Q: What does r2SCAN give for InAu3 (space group Fm-3m, #225) (remark: doubtful: the cell and its end members may not have kept one structure)?
A: The ΔH_mix from the Im-3m end members Au and In is -123.5 meV atom⁻¹.

Task: estimate the RPA@r2SCAN result for In3Au (space group Fm-3m, #225) (remark: doubtful: the cell and its end members may not have kept one structure).
Answer: ΔH_mix from the Im-3m end members Au and In -9.612 meV atom⁻¹